Simulation summary

Crystal	Symmetry	Case	measured	Method	Result
orthorhombic MgCd4SSe4	Imm2	-	-	GGA-PBEsol	bulk modulus 53 GPa
tetragonal Na3SbS4	P-421c	-	-	GGA-PBE	mean electronic relative permittivity 4.628; long-wavelength refractive index (mean over directions) 2.151
cubic MgTaReZn	F-43m	Re-site vanadium, 1 out of 8	-	PET-OMat-S (machine-learned potential)	substitution energy 1.03 eV
tetragonal GaAl4As4P	I-4	-	-	GGA-PBEsol	density 3.775 g/cm³; mean distance to the nearest neighbour 2.415 Å; lattice constant a 8.908 Å; lattice constant c 5.635 Å; mean distance from As to its 4 nearest neighbours 2.455 Å; mean distance from P to its 4 nearest neighbours 2.379 Å
BiOCl	-	2D form	-	HSE06@PBE	theoretical band gap 3.79 eV
TiRuO4	Cmmm	(010) surface, 13.3 Å film	-	r²SCAN	net moment 0.33 μB/atom
cubic TaRu3	Pm-3m	neutral Ta_Ru, 32-atom simulation cell	-	GGA-PBE	density of states within about 0.4 eV of the Fermi level 1.079 states/eV per atom
orthorhombic InGa2P3	Imm2	(1 0 0) surface plane, film 7.9 angstroms in thickness	-	GGA-PBEsol	electron affinity 4.11 eV
orthorhombic Al3NP2	C222	-	-	GGA-PBEsol	lattice constant a 5.096 Å; lattice constant b 15.16 Å; lattice constant c 5.106 Å
monoclinic Hf4ZrTi2IrSi8	Pm	-	-	PET-OMat-S (machine-learned potential)	transverse speed of sound in a polycrystal 2.995 km/s; elastic Debye temperature 392.5 K
tetragonal PbSn4Te5	I4/mmm	Sb_Sn (site 2 of 2), 12.5% Sb-doped	-	SCAN	theoretical gap between filled and empty levels 0.000 eV
orthorhombic PtNiSi2	Pmc2_1	-	-	PET-OMat-S (machine-learned potential)	volume 13.7 Å³/atom
Mg2ZnO3	P-3m1	(10-10) surface, 5.1 Å film	-	HSE06@PBE	ionization energy 7.18 eV
BiSb3Se6	Cm	-	-	PBE+D3(BJ)	volume 26.7 Å³/atom
orthorhombic LiSnSb	Cmc2_1	(1 0 0) surface plane, film 4.3 angstroms in thickness	-	GGA-PBEsol	density of states within about 0.2 eV of the Fermi level 0.459 states/eV per atom
Sr2ZrSnO6	I4/m	Bi substituting for Sr, 1 in 6	-	GGA-PBEsol	lattice constant a 5.710 Å; lattice constant c 8.294 Å; mean distance from the doped site to its 8 nearest neighbours 2.728 Å; change in volume per atom 0.097 %
rhombohedral TiAl4	R-3m	(11-20) surface plane, film 8.8 angstroms in thickness	-	GGA-PBE	density of states within about 0.2 eV of the Fermi level 0.717 states/eV per atom
orthorhombic Ti2SnO6	C222	-	-	WC	volume 20.9 Å³/atom
monoclinic Pt4Ni3PdSi8	Pm	-	-	GGA-PBEsol	density of states within about 0.4 eV of the Fermi level 0.290 states/eV per atom; energy of mixing from PtNiSi2 and PtPdSi2 in the Pm structure -4.292 meV/atom
hexagonal TiPdGe	P-62m	(10-10) surface plane, film 13.2 angstroms in thickness	-	GGA-PBEsol	mean distance to the nearest neighbour 2.534 Å; distance between the film's outermost nuclei 11.82 Å; shortest distance between two atoms 2.433 Å
beta-Si3N4	P6_3/m	O_N (site 1 of 2), 1 out of 16	undoped Si3N4 (amorphous): band gap 5.0 eV (298 K)	LDA	theoretical widest gap near the Fermi level 3.945 eV; theoretical gap between filled and empty levels 0.000 eV
Ti2SnGeO8	Immm	-	-	GGA-PBE	mean electron mass 0.55 m_e
hexagonal ScV2N2Br	P-6m2	(11-20) surface plane, film 6.2 angstroms in thickness	-	GGA-PBE	mean distance to the nearest neighbour 2.045 Å; distance between the film's outermost nuclei 6.636 Å; shortest distance between two atoms 1.795 Å
monoclinic In2Ga2SSe3	Cm	-	-	PBE+D3(BJ)	mean electron mass 0.12 m_e